Calculated properties

Crystal & Case & Theory & Remark & Result \\
\hline
the reaction Rh(CH2CHCH2)(CO)2* → Rh(CH2CHCH)(CO)2* + H* on Rh(211) precovered with 7.5 CO per nm² & 1.07 nm² cell & r²SCAN+rVV10//rev-vdW-DF2 & the same calculation in rev-vdW-DF2 missed its lab check on clean surfaces' barriers; the barrier may be too high, as the path starts above the reactants' lowest state; the layer rearranges into a higher form than its reference, and a lower one may exist; the slab's lower magnetic state isn't used; it binds differently on the clean surface & ΔΔE_TS (covered − clean, each vs. gas phase) 2.08 eV \\
bare (110)-oriented NiAl surface & ordered monolayer of the phosphonic acid C8H19O3P (R-PO(OH)2 → RPO3* + H2, R = octyl), 3.46 molecules per nm², 2 per cell & rev-vdW-DF2 & this kind of calculation missed its lab check; such changes were mostly too negative; the molecules pull a cation off the surface, and may etch it & work function change upon coating -1.77 eV \\
alpha-quartz silicon dioxide & substitutional silver impurity at the silicon site (Ag$_{Si}$), net spin 2 μB at charge +1 and 1 μB at charge 0 & HISS & the same atoms are lower as another defect; such values missed their lab check & PL FWHM (0 K, electron capture, initial charge +1) 0.52 eV \\
pristine ($\bar{1}$11) facet of monoclinic-phase HfO$_2$ & ordered monolayer of the carboxylic acid C8H8O2 (R-COOH → RCOO* + H*, R = benzyl, H* on a surface anion), 2.29 molecules per nm², 1 per cell & BEEF-vdW on rev-vdW-DF2 geometries & this kind of calculation missed its lab check; such changes were mostly too negative & change in work function after coating, taken as the vacuum-level step with band bending neglected -1.25 eV \\
gaseous ZrCp(NH2) & name: amido(cyclopentadienyl)zirconium & G0W0@ωB97X-D3(BJ)//ωB97X-D3(BJ) & not checked against measurements & electron binding energy of occupied level 7, numbered downward from the highest with degenerate levels taken together 11.8 eV; electron binding energy of occupied level 8, numbered downward from the highest with degenerate levels taken together 13.1 eV; electron binding energy of occupied level 9, numbered downward from the highest with degenerate levels taken together 13.4 eV; electron binding energy of occupied level 10, numbered downward from the highest with degenerate levels taken together 13.7 eV; electron binding energy of occupied level 11, numbered downward from the highest with degenerate levels taken together 15.3 eV; electron binding energy of occupied level 12, numbered downward from the highest with degenerate levels taken together 17.5 eV \\
gaseous La(NH2)(OEt)2 & name: amidodiethoxolanthanum & G0W0@ωB97X-D3(BJ)//ωB97X-D3(BJ) & not checked against measurements & electron binding energy of occupied level 13, numbered downward from the highest with degenerate levels taken together 23.0 eV; electron binding energy of occupied level 14, numbered downward from the highest with degenerate levels taken together 23.8 eV; electron binding energy of occupied level 15, numbered downward from the highest with degenerate levels taken together 25.0 eV; electron binding energy of occupied level 16, numbered downward from the highest with degenerate levels taken together 25.1 eV; electron binding energy of occupied level 17, numbered downward from the highest with degenerate levels taken together 25.7 eV; electron binding energy of occupied level 18, numbered downward from the highest with degenerate levels taken together 29.4 eV \\
reaction Pt(CH3)3(Cp)* → Pt(cyclo[CCHCHCHCH])(CH3)3* + H* on Si-terminated PtSi(011) (axes b < a < c) precovered with 3.8 CH3 per nm² & 1.58 nm² cell & r²SCAN+rVV10//rev-vdW-DF2 & the same calculation in rev-vdW-DF2 missed its lab check on clean surfaces' barriers; it binds differently on the clean surface & ΔΔE_TS (covered − clean, each vs. gas phase) -0.26 eV \\
aqueous [Hf(C$_7$H$_5$O$_2$)(OH)$_3$(H$_2$O)$_2$] complex & distorted pentagonal bipyramidal, singlet, ligand bound by 2 carboxyl O; ligand, in any protonation state: benzoate & ωB97M-V/SMD//B3LYP-D4 with no outer waters & - & WBI_min(Hf–O_carboxyl) 0.31; largest Wiberg bond index between Hf and a carboxyl O of the ligand 0.32; minimum Hf–OH Wiberg bond order 0.76; Hf–OH Wiberg bond order (highest value) 0.83; minimum Hf–water Wiberg bond order 0.29; largest Hf–O(water) Wiberg bond index 0.31 \\